Simulation summary

With r2SCAN, intrinsic part, bands filled at 300 K, we obtain for LuHf4N5 [I4/m] a spin Hall conductivity in r2SCAN of -31 ħ/e S/cm and a spin Hall conductivity in r2SCAN with the spin along its own flow of 148 ħ/e S/cm.

Calculations on Ba4Mg [C2/m] with r2SCAN, intrinsic part, bands filled at 300 K (remark: without its moments) yield a spin Hall conductivity in r2SCAN of 308 ħ/e S/cm and a spin Hall conductivity in r2SCAN with the spin along its own flow of 155 ħ/e S/cm.

With r2SCAN, intrinsic part, bands filled at 300 K, we obtain for WRh5 [Cmcm] a spin Hall conductivity in r2SCAN of 463 ħ/e S/cm and a spin Hall conductivity in r2SCAN with the spin along its own flow of 295 ħ/e S/cm.

With r2SCAN, intrinsic part, bands filled at 300 K, we obtain for Y2MgPd2 [P4/mbm] a spin Hall conductivity in r2SCAN of 248 ħ/e S/cm.

With r2SCAN, intrinsic part, bands filled at 300 K, we obtain for Hf5Al3N [P6_3/mcm] a spin Hall conductivity in r2SCAN of -81 ħ/e S/cm.

Calculations on WRu4Ga3 [R-3m] with r2SCAN, intrinsic part, bands filled at 300 K yield a spin Hall conductivity in r2SCAN of -38 ħ/e S/cm and a spin Hall conductivity in r2SCAN with the spin along its own flow of 36 ħ/e S/cm.

With r2SCAN, intrinsic part, bands filled at 300 K, we obtain for MoRh5 [P-62m] a spin Hall conductivity in r2SCAN of 925 ħ/e S/cm and a spin Hall conductivity in r2SCAN with the spin along its own flow of 554 ħ/e S/cm.

Calculations on ZrNi3Zn9 [C2/m] with r2SCAN, intrinsic part, bands filled at 300 K yield a spin Hall conductivity in r2SCAN of 79 ħ/e S/cm and a spin Hall conductivity in r2SCAN with the spin along its own flow of 107 ħ/e S/cm.

With r2SCAN, intrinsic part, bands filled at 300 K, we obtain for Ta3GaC [Pm-3m] (remark: without its moments) a spin Hall conductivity in r2SCAN of -1235 ħ/e S/cm and a spin Hall conductivity in r2SCAN with the spin along its own flow of 0 ħ/e S/cm.

With r2SCAN, intrinsic part, bands filled at 300 K, we obtain for Sc4GeTe3 [Pm-3m] a spin Hall conductivity in r2SCAN of -30 ħ/e S/cm and a spin Hall conductivity in r2SCAN with the spin along its own flow of 0 ħ/e S/cm.

Calculations on orthorhombic Y3Ge5 with r2SCAN, intrinsic part, bands filled at 300 K yield a spin Hall conductivity in r2SCAN of -94 ħ/e S/cm and a spin Hall conductivity in r2SCAN with the spin along its own flow of 163 ħ/e S/cm.

With r2SCAN, intrinsic part, bands filled at 300 K, we obtain for Sc4Ir2Pt [Fd-3m] a spin Hall conductivity in r2SCAN of 244 ħ/e S/cm and a spin Hall conductivity in r2SCAN with the spin along its own flow of 0 ħ/e S/cm.